[r2SCAN meta-GGA] cubic indium(III) phosphide (#216), H at an interstitial site paired with P-site S (H_i–S_P), charge 0, C3v symmetry, local vibrational mode: the 3rd highest of 4 found about its light atoms, 2-fold degenerate, in a phonon gap (remark: the structure may be metastable in r2SCAN): mode kinetic energy fraction on the defect S = 0.82, KE(In)/KE(mode) for In at 2.58 Å from defect S (higher ratio of 2 such atoms) = 0.04, kinetic energy distribution (KED) fraction for the more weakly contributing of 2 In atoms located 2.58 Å from the defect S = 0.04, mode kinetic energy fraction on In at 2.59 Å from the defect's S = 0.03
[r2SCAN ΔSCF on r2SCAN+rVV10 geometries] bare Pt(111) slab, C atom (in CH3; bonded to 3 H, and to Pt of the surface) of the adsorbed product of the step GaMe3 → GaMe2* + Me*, adsorbate coverage of 0.94 per nm² (remark: its lab check passed, but had no case like this; the program warned about the relaxation's electronic state; the product may have lower forms): EB(C 1s) (EF = 0, calibrated to one experimental line) = 282.94 eV